Computed values

orthorhombic GeN2Zn (100) surface in Pna21, no. 33, 5.5 Å thick layer
functional: MACE-MPA-0+D3(BJ) (machine-learned potential)
surface energy σ: 1.79 J m⁻²

Heusler TiFe2Sn in Fm-3m, (110) surface, 6.3 Å film
functional: SevenNet-l3i5 (machine-learned potential)
surface energy σ: 1.29 J m⁻²